Computed values

Crystal & Space group & System & Functional & Remark & Result \\
\hline
reduced-density amorphous InGaZnO$_{4}$ (ρ = 5.24 g cm⁻³) & - & In atom (bonded to 4 O at 2.02 to 2.15 Å), melt-quench model no. 7, without defects & r2SCAN with semicore states & such values missed their lab check, which had only other elements; a learned potential made the glass & quadrupole coupling C_Q of ¹¹⁵In 236 MHz \\
hydrogen-passivated silicon (110) surface & - & reaction Ge2H6(g) + H* → GeH3* + GeH4(g) (exchange with a surface group; the molecule's Ge atom gives one of its own H atoms to the leaving group, and takes the surface's) at a surface Si atom, 1.25 nm² supercell & transition-state theory on ωB97M-V//r2SCAN+rVV10 with a CCSD(T) cluster correction & not checked against measurements; a lower path may exist & log10 of the rate of crossing the barrier in s⁻¹ (from the gas at 1 Torr, per free site, 400 °C) -7.2; log10 of the rate of crossing the barrier in s⁻¹ (from the gas at 1 Torr, per free site, 600 °C) -4.7; log10 of the rate of crossing the barrier in s⁻¹ (from the gas at 1 Torr, per free site, 800 °C) -3.1; log10 of the rate of crossing the barrier in s⁻¹ (from the gas at 1 Torr, per free site, 1000 °C) -2.0; log10 of the rate constant of crossing the barrier in s⁻¹ (from the adsorbed state, 400 °C) 1.1; log10 of the rate constant of crossing the barrier in s⁻¹ (from the adsorbed state, 600 °C) 3.9 \\
methylated amorphous SiO$_{2}$ with 2.8 Si-CH$_{3}$/nm² and 1.4 OH/nm² (model of SiOCH) & - & reaction C4H10O3P* + H2O → BuPO3H2 + OH* at a full inhibitor layer of butylphosphonic acid (bound by BuPO3H2 + OH* → PC4H10O3* + H2O; 0.7 per nm²), surface cell area 1.45 nm² & r2SCAN+rVV10 & one patch of a glass that a learned potential made; the slab may have a lower form & length of the new O-Si bond in the product 1.62 Å \\
amorphous In-Ga-Zn oxide (In:Ga:Zn = 10:1:1) & - & O atom (bonded to 3 In and 1 Ga; 3.24 Å from the defect) at interstitial H (charge -1; as H on metal; nearest metals In at 2.0 Å, In at 2.0 Å, In at 2.5 Å, In at 3.0 Å and Zn at 3.1 Å) & HSE06 on r2SCAN geometries & such values missed their lab check; a learned potential made the glass; usually not the lowest form at this charge & quadrupole coupling C_Q of ¹⁷O 2.22 MHz \\
gaseous SnClBr2 & - & name: dibromochlorotin & ωB97X-D3(BJ) & - & Hirshfeld charge on the Sn atom 0.44 e; Hirshfeld charge on the Cl atom -0.18 e; Hirshfeld charge on each Br atom -0.13 e; Hirshfeld spin population on the Sn atom 0.54; Hirshfeld spin population on the Cl atom 0.13; Hirshfeld spin population on each Br atom 0.17 \\
S-for-Pt substitution in a freestanding 1T-phase PtS$_{2}$ monolayer & - & - & HSE06 & a charge is only barely stable; such values missed their lab check & transition level above valence band (0/-1) 2.66 eV; transition level below conduction band (0/-1) 0.03 eV; transition level relative to the vacuum level (0/-1) -4.36 eV \\
3C-SiC (F-43m) with Te on 3.12% of the C sites (1.5×10²¹ cm⁻³) & - & periodic array of neutral dopants, at the undoped r2SCAN lattice, no spin-orbit coupling & r2SCAN & the same calculation in HSE06 missed its lab check & calculated change in the band gap on doping (between the host-like band edges) -0.267 eV \\
the reaction SiCl2I* → SiCl2* + I* on Si-terminated CoSi2(111) & - & - & RPBE//rev-vdW-DF2 & - & activation barrier from the adsorbed reactant 0.06 eV \\
second transition state in the aqueous cleavage of the Si-O bond of Si(OH)3-OSi(OH)3 (a cluster model of SiO2) by water (helped by acetic acid) & - & 3 further explicit waters, etchant at 1 mol/L, associative path; at this point: 2 H transfers & B3LYP-D4/C-PCM & - & Si-O distance (bond to the leaving group) 1.905 Å; magnitude of the imaginary frequency 192 cm-1 \\
As$_{2}$Se$_{3}$ in the amorphous state & - & reaction As-Se + H2O → As-OH + H-Se of one molecule with one As-Se bond, at the saddle point, for one site chosen for a low-lying TS (bond length 2.52 Å, attacked As neighbors: 3 Se, leaving Se neighbors: 2 As, As–Se–As angle: 87°) & r2SCAN+rVV10 & a learned potential made the glass & imaginary wavenumber with the rest of the glass held still 648 cm-1; distance from the attacked As to the leaving Se 3.20 Å; distance from the attacked As to the molecule's O 1.92 Å; distance from the molecule's O to the transferred H 1.35 Å; distance from the leaving Se to the transferred H 1.66 Å \\
Σ57 (227)[1-10] symmetric tilt grain boundary in fcc Rh & - & - & RPBE & not checked against measurements; the cut leaves faces that lie above the crystal's plain ones & work of separation 3.73 J/m² \\
the reaction HCOOH* + Cl* → HCOO* + HCl* on Mo(110) precovered with 8.0 Cl per nm² & - & 1.12 nm² cell & r2SCAN+rVV10//rev-vdW-DF2 & the same calculation in rev-vdW-DF2 missed its lab check on clean surfaces' barriers; the barrier may be far too high, as the path may not begin at the reactant's lowest pose; the layer rearranges into a higher form than its reference, and a lower one may exist; it binds differently on the clean surface & energy of the transition state less that on the clean surface, both relative to the gas 2.32 eV \\
interstitial H in amorphous In-Ga-Zn oxide (In:Ga:Zn = 4:2:3) & - & mean over O sites bonded to 3 In + 1 Zn & r2SCAN & a learned potential made the glass; not checked against measurements & energy relative to the average O site (charge +1) 0.05 eV \\
H$_{2}$* on Si-terminated HfSi(210) (cell axes b < c < a) & - & - & rev-vdW-DF2 & this method missed its lab check on binding energies & harmonic free energy of adsorption at 10 Pa (200 °C) 0.59 eV; harmonic free energy of adsorption at 10 Pa (300 °C) 0.78 eV; harmonic free energy of adsorption at 10 Pa (400 °C) 0.97 eV \\
bare Ru(0001) & - & C atom (in C3H9Si; bonded to 3 H and Si) of reacted SiMe3Cl (split into C3H9Si (on Ru) and Cl (on Ru)), coverage 0.99 per nm² & PBEsol ΔSCF on r2SCAN+rVV10 geometries & its lab check passed, but had no case like this; other products may be lower & core-level C 1s binding energy (from the Fermi level, calibrated to one measured line) 283.55 eV \\
titanium trialuminide & I4/mmm & indium on the aluminum site, most stable of the symmetry-inequivalent sites & RPBE on r2SCAN geometries & not checked against measurements & solution energy (against bulk In and bulk Al) 0.86 eV \\